First-principles data

Compound, Space group, Method, Result
KNa2PuCl6, "R3, no. 146", r²SCAN+U, EFG V_zz (K) 0.74 ×10²¹ V/m²; (V_xx − V_yy)/V_zz at the K site 0.14; absolute value of eQV_zz/h at the potassium nucleus 1.08 MHz; highest ν_NQR(K) 0.544 MHz
MgZr2Cu, "P4mm, no. 99", DFT (r2SCAN), EFG V_zz (Mg) -0.64 ×10²¹ V/m²; (V_xx − V_yy)/V_zz at the Mg site 0.00; absolute value of eQV_zz/h at the magnesium nucleus 3.10 MHz; highest ν_NQR(Mg) 0.930 MHz; EFG V_zz (Cu) -1.22 ×10²¹ V/m²; (V_xx − V_yy)/V_zz at the Cu site 0.00
CuIrS2, "C2/m, no. 12", DFT (r2SCAN), EFG V_zz (Cu) 8.36 ×10²¹ V/m²; (V_xx − V_yy)/V_zz at the Cu site 0.50; absolute value of eQV_zz/h at the copper nucleus 44.5 MHz; highest ν_NQR(Cu) 23.1 MHz
NaBaEuSi3O9, "P212121, no. 19", DFT (r2SCAN), EFG V_zz (Na) -0.95 ×10²¹ V/m²; (V_xx − V_yy)/V_zz at the Na site 0.80; absolute value of eQV_zz/h at the sodium nucleus 2.39 MHz; highest ν_NQR(Na) 1.32 MHz; EFG V_zz (Ba) -7.76 ×10²¹ V/m²; (V_xx − V_yy)/V_zz at the Ba site 0.65
YNiHf2N4, "Cmcm, no. 63", DFT (r2SCAN), EFG V_zz (Y) 9.54 ×10²¹ V/m²; (V_xx − V_yy)/V_zz at the Y site 0.15; EFG V_zz (Ni) -4.43 ×10²¹ V/m²; (V_xx − V_yy)/V_zz at the Ni site 0.63; absolute value of eQV_zz/h at the nickel nucleus 17.4 MHz; highest ν_NQR(Ni) 9.24 MHz
Sc2Fe2B2C, "C2/m, no. 12", DFT (r2SCAN), EFG V_zz (Sc) -1.63 ×10²¹ V/m²; (V_xx − V_yy)/V_zz at the Sc site 0.50; absolute value of eQV_zz/h at the scandium nucleus 8.65 MHz; highest ν_NQR(Sc) 1.80 MHz; EFG V_zz (Fe) -1.82 ×10²¹ V/m²; (V_xx − V_yy)/V_zz at the Fe site 0.58
Ag2GeSbS4, "Pmn21, no. 31", DFT (r2SCAN), EFG V_zz (Ag) -3.45 ×10²¹ V/m²; (V_xx − V_yy)/V_zz at the Ag site 0.98; EFG V_zz (Ge) 4.53 ×10²¹ V/m²; (V_xx − V_yy)/V_zz at the Ge site 0.93; absolute value of eQV_zz/h at the germanium nucleus 21.5 MHz; highest ν_NQR(Ge) 3.31 MHz
MgZn3S4, "P-43m, no. 215", DFT (r2SCAN), EFG V_zz (Mg) 0.00 ×10²¹ V/m²; EFG V_zz (Zn) -0.88 ×10²¹ V/m²; (V_xx − V_yy)/V_zz at the Zn site 0.00; absolute value of eQV_zz/h at the zinc nucleus 2.59 MHz; highest ν_NQR(Zn) 0.778 MHz; EFG V_zz (S) -4.61 ×10²¹ V/m²
CaHI2, "C2/m, no. 12", r²SCAN+rVV10, EFG V_zz (Ca) 0.34 ×10²¹ V/m²; (V_xx − V_yy)/V_zz at the Ca site 0.11; absolute value of eQV_zz/h at the calcium nucleus 0.338 MHz; highest ν_NQR(Ca) 0.072 MHz; EFG V_zz (H) 3.24 ×10²¹ V/m²; (V_xx − V_yy)/V_zz at the H site 0.01
Y3ScFe8, R3m, DFT (r2SCAN), EFG V_zz (Sc) -0.13 ×10²¹ V/m²; (V_xx − V_yy)/V_zz at the Sc site 0.00; absolute value of eQV_zz/h at the scandium nucleus 0.697 MHz; highest ν_NQR(Sc) 0.149 MHz
Ag2CuRhO4, "P2/m, no. 10", r²SCAN+U, EFG V_zz (Cu) -16.5 ×10²¹ V/m²; (V_xx − V_yy)/V_zz at the Cu site 0.18; absolute value of eQV_zz/h at the copper nucleus 87.5 MHz; highest ν_NQR(Cu) 44.0 MHz; EFG V_zz (Rh) 8.21 ×10²¹ V/m²; (V_xx − V_yy)/V_zz at the Rh site 0.10
Tl2InGaI4, "P2/m, no. 10", r²SCAN+rVV10, EFG V_zz (In) 0.55 ×10²¹ V/m²; (V_xx − V_yy)/V_zz at the In site 0.82; absolute value of eQV_zz/h at the indium nucleus 10.2 MHz; highest ν_NQR(In) 1.61 MHz; EFG V_zz (Ga) 0.188 ×10²¹ V/m²; (V_xx − V_yy)/V_zz at the Ga site 0.35
Fr2CeAg2Te4, C2/m, r²SCAN+rVV10, EFG V_zz (Fr) -13.7 ×10²¹ V/m²; (V_xx − V_yy)/V_zz at the Fr site 0.10; EFG V_zz (Ag) -1.20 ×10²¹ V/m²; (V_xx − V_yy)/V_zz at the Ag site 0.24
TlNiSO4, "P21/m, no. 11", r²SCAN+U, EFG V_zz (Tl) -41.5 ×10²¹ V/m²; (V_xx − V_yy)/V_zz at the Tl site 0.14; EFG V_zz (Ni) -5.50 ×10²¹ V/m²; (V_xx − V_yy)/V_zz at the Ni site 0.42; absolute value of eQV_zz/h at the nickel nucleus 21.5 MHz; highest ν_NQR(Ni) 11.1 MHz
Ti3PdAl2C, "Fd-3m, no. 227", DFT (r2SCAN), EFG V_zz (C) -0.43 ×10²¹ V/m²; (V_xx − V_yy)/V_zz at the C site 0.00
Zr3PdPt2InAl2, Amm2, DFT (r2SCAN), EFG V_zz (Pd) 7.21 ×10²¹ V/m²; (V_xx − V_yy)/V_zz at the Pd site 0.33; absolute value of eQV_zz/h at the palladium nucleus 115 MHz; highest ν_NQR(Pd) 33.8 MHz; EFG V_zz (In) -5.32 ×10²¹ V/m²; (V_xx − V_yy)/V_zz at the In site 0.95
CaCo2B2, "I4/mmm, no. 139", DFT (r2SCAN), EFG V_zz (Ca) -3.77 ×10²¹ V/m²; (V_xx − V_yy)/V_zz at the Ca site 0.00; absolute value of eQV_zz/h at the calcium nucleus 3.72 MHz; highest ν_NQR(Ca) 0.798 MHz; EFG V_zz (Co) 2.53 ×10²¹ V/m²; (V_xx − V_yy)/V_zz at the Co site 0.00
AgAsSe2, P4mm, DFT (r2SCAN), EFG V_zz (Ag) -0.93 ×10²¹ V/m²; (V_xx − V_yy)/V_zz at the Ag site 0.00; EFG V_zz (As) -9.21 ×10²¹ V/m²; (V_xx − V_yy)/V_zz at the As site 0.00; absolute value of eQV_zz/h at the arsenic nucleus 69.2 MHz; highest ν_NQR(As) 34.6 MHz
Ba2EuTaO6, "R-3, no. 148", DFT (r2SCAN), EFG V_zz (Ba) 3.13 ×10²¹ V/m²; (V_xx − V_yy)/V_zz at the Ba site 0.05; absolute value of eQV_zz/h at the barium nucleus 17.9 MHz; highest ν_NQR(Ba) 8.94 MHz; EFG V_zz (Ta) 0.47 ×10²¹ V/m²; (V_xx − V_yy)/V_zz at the Ta site 0.08
NbSe2ICl, "P-1, no. 2", r²SCAN+rVV10, EFG V_zz (Nb) 6.89 ×10²¹ V/m²; (V_xx − V_yy)/V_zz at the Nb site 0.52; absolute value of eQV_zz/h at the niobium nucleus 53.3 MHz; highest ν_NQR(Nb) 8.68 MHz; EFG V_zz (I) -41.6 ×10²¹ V/m²; (V_xx − V_yy)/V_zz at the I site 0.69
CuPSe3, P42/mnm, DFT (r2SCAN), EFG V_zz (Cu) -1.27 ×10²¹ V/m²; (V_xx − V_yy)/V_zz at the Cu site 0.00; absolute value of eQV_zz/h at the copper nucleus 6.78 MHz; highest ν_NQR(Cu) 3.39 MHz; EFG V_zz (P) -1.97 ×10²¹ V/m²; (V_xx − V_yy)/V_zz at the P site 0.38
BaAl2Si3O4N4, "Cmc21, no. 36", DFT (r2SCAN), EFG V_zz (Ba) 15.3 ×10²¹ V/m²; (V_xx − V_yy)/V_zz at the Ba site 0.74; absolute value of eQV_zz/h at the barium nucleus 87.0 MHz; highest ν_NQR(Ba) 47.3 MHz
C20H28CuN10O8, P-1, r²SCAN+rVV10, EFG V_zz (Cu) -7.43 ×10²¹ V/m²; (V_xx − V_yy)/V_zz at the Cu site 0.07; absolute value of eQV_zz/h at the copper nucleus 39.5 MHz; highest ν_NQR(Cu) 19.8 MHz
Ba3NiTa2O9, "P-3m1, no. 164", r²SCAN+U, EFG V_zz (Ni) 0.059 ×10²¹ V/m²; (V_xx − V_yy)/V_zz at the Ni site 0.05; absolute value of eQV_zz/h at the nickel nucleus 0.232 MHz; highest ν_NQR(Ni) 0.116 MHz; EFG V_zz (Ta) 2.83 ×10²¹ V/m²; (V_xx − V_yy)/V_zz at the Ta site 0.01